When a Ga-on-N antisite defect in GaN (gallium nitride) (charge +1, spin 3/2, about C3v symmetry, nucleus: Ga with 3 N at 1.92 Å and 1 Ga at 2.34 Å, 2.34 Å from the atom with the most spin) is calculated with DFT-HSE06 (remark: the isotropic part lacks core polarization), the isotropic ⁶⁹Ga hyperfine coupling a is 55.3 MHz and the axial ⁶⁹Ga hyperfine coupling b (A∥ = a + 2b) is 23.9 MHz.